Calculations on the (101) surface of Nb4VRu [P4/mmm] (9.0 Å film) with BLYP yield a density of states within about 0.2 eV of the Fermi level of 0.991 states/eV per atom.
Calculations on the neutral vanadium vacancy in ZrV4W intermetallic [F-43m] (24-atom simulation cell) with optB86b-vdW yield a density of states within about 0.4 eV of the Fermi level of 1.221 states/eV per atom.
Calculations on NbNi3 [R-3m] with PBEsol yield a density of states within about 0.4 eV of the Fermi level of 0.832 states/eV per atom, a shear modulus (Hill average) of 91.08 GPa, a Young's modulus (Hill average) of 241.7 GPa, an elastic constant C11 of 386.9 GPa, an elastic constant C12 of 174.6 GPa and an elastic constant C13 of 150.5 GPa.
With PET-OMat-S (machine-learned potential), we obtain for Sr4Mg2BiP3 [Cm] a bulk modulus of 39 GPa.
Calculations on substitutional Ge on the Ga site in scandium gallium aluminum nitride ScGaAl2N4 [Cmmm] (1 out of 4) with r2SCAN yield a lattice constant a of 5.993 Å, a lattice constant b of 8.408 Å, a lattice constant c of 2.982 Å, a mean distance from the doped site to its 6 nearest neighbours of 2.011 Å and a change in volume per atom of -0.263 %.
Calculations on a neutral Nb vacancy (site 3 of 6) in Nb14PtSn [Cmmm] (32-atom cell, from the pure elements) with r2SCAN yield a defect formation energy of 3.82 eV.
Calculations on substitutional O on the P site in barium palladium copper phosphide BaPdCu5P2 [P4/mmm] (1 out of 8) with r2SCAN yield a density of states within about 0.4 eV of the Fermi level of 0.361 states/eV per atom.
With PBEsol, we obtain for the (010) face of Ru2Co2NiAl5 intermetallic [Amm2] (slab thickness = 4.1 Å) a net moment of 0.24 μB per atom.
Calculations on substitutional N on the O site in calcium aluminum oxide Ca6Al2O [C2/m] (1 out of 4) with HISS yield a density of states within about 0.4 eV of the Fermi level of 0.548 states/eV per atom.
With r2SCAN, we obtain for the sodium tantalum vanadium selenide Na2TaVSe4 [P-6m2] a lattice constant a of 3.507 Å, a lattice constant c of 14.75 Å, a density of 6.275 g/cm³, a mean distance to the nearest neighbour of 2.658 Å and a shortest distance between two atoms of 2.535 Å.
With r2SCAN, we obtain for In substituting for Pb (site 1 of 4) in Pb4Sn2Se5Te [P3m1] (1 in 12) a substitution energy of 0.54 eV.
Calculations on Pb substituting for Mg in Ba2SrMg [P4/mmm] (1 in 8) with HSE06 yield a density of states within about 0.4 eV of the Fermi level of 0.998 states/eV per atom.
With HSE06, we obtain for the manganese cobalt bismuth sulfide Mn2CoBi3S6 [C2/m] a density of states within about 0.4 eV of the Fermi level of 0.284 states/eV per atom, a spin polarisation near the Fermi level of 54.05 % and a largest spin moment on one atom of 4.118 μB.
With PBEsol, we obtain for a substitutional W impurity in 2H-Si (1 out of 36) a substitution energy of 3.97 eV.
Calculations on the (100) face of cadmium mercury telluride CdHg4Te5 [Imm2] (slab thickness = 6.9 Å) with PET-MAD-S 1.6 (machine-learned potential) (remark: doubtful: the cells may differ in a second way, such as a distortion that only some of them made, so their differences needn't come from the stated change) yield a surface energy of 0.23 J/m².
With PBEsol, we obtain for the neutral Pt vacancy (site 4 of 4) in Y2Pt9Ag intermetallic [P4/mmm] (relative to the pure elements, supercell of 24 atoms) (remark: doubtful) a defect formation energy of 1.28 eV.
Calculations on the (001) face of MgAgCu intermetallic [P4/nmm] (slab thickness = 10.0 Å) with PET-MAD-S 1.6 (machine-learned potential) yield a surface energy of 1.03 J/m².
Calculations on a neutral Ca interstitial in CaIn2Bi intermetallic [P4/mmm] (relative to the pure elements, supercell of 32 atoms) with r2SCAN+D3(BJ) (remark: doubtful) yield a defect formation energy of 0.34 eV.
With PET-MAD-S 1.6 (machine-learned potential), we obtain for Hf5Se4 [I4/m] an elastic constant C44 of 58.40 GPa, a Poisson's ratio (Hill average) of 0.274, a longitudinal speed of sound in a polycrystal of 3.713 km/s, a transverse speed of sound in a polycrystal of 2.073 km/s and an elastic Debye temperature of 248.3 K.
Calculations on a neutral Sb-on-As antisite (site 3 of 5) in Ga2Al6As5Sb3 [Cm] (relative to the pure elements, supercell of 48 atoms) with HSE06 (remark: doubtful: it includes the strain energy of another functional's geometry) yield a defect formation energy of 0.69 eV.
With r2SCAN, we obtain for Zn substituting for Co (site 2 of 3) in NbMoCo4 [P-6m2] (1 in 24) a lattice constant a of 4.760 Å, a lattice constant c of 7.752 Å, a mean distance from the doped site to its 6 nearest neighbours of 2.418 Å and a change in volume per atom of 5.300 %.
With HSE06, we obtain for the (101) face of VW intermetallic [P4/nmm] (slab thickness = 8.2 Å) a density of states within about 0.2 eV of the Fermi level of 0.465 states/eV per atom.
With HSE06, we obtain for the (001) face of zirconium nickel phosphide ZrNi4P2 [P42/mnm] (slab thickness = 3.5 Å) (remark: doubtful: it includes the strain energy of another functional's geometry) a surface energy of 2.02 J/m².
Calculations on substitutional vanadium on the W site in NbW2MoCo8 intermetallic [P-4m2] (1 out of 4) with r2SCAN yield a density of states within about 0.4 eV of the Fermi level of 1.055 states/eV per atom, a spin polarisation near the Fermi level of -19.76 %, a net spin moment of the cell of 31.42 μB and a largest spin moment on one atom of 1.853 μB.